Calculated properties

Formula  Space group  Case  Theory  Net spin on all the Hf atoms [electrons]  Net spin on all the N atoms [electrons]  Net spin on all the O atoms [electrons]
monoclinic HfO2  P21/c  N on O's site, charge +2, spin 1/2, on the O site with 3 Hf at a mean 2.08 Å, about C1 symmetry  DD-PBE0 on HSE06 geometries  0.01  0.78  0.21